DFT results

SiH(NMe2)3 adsorbed on α-cristobalite SiO2(101) with 2.4 OSiMe3 and 2.4 OH per nm², coverage 0.61 per nm², intact
functional: r2SCAN+rVV10
remark: distant slab atoms move, so it may depend on the cell's size; one of several forms of this termination
smallest H-acceptor separation among surface-donated O-H···N hydrogen bonds: 1.69 Å
largest Δr(Si–N) upon adsorption: 0.047 Å
largest Δr(C–N) upon adsorption: 0.025 Å
largest Δr(C–H) upon adsorption: -0.010 Å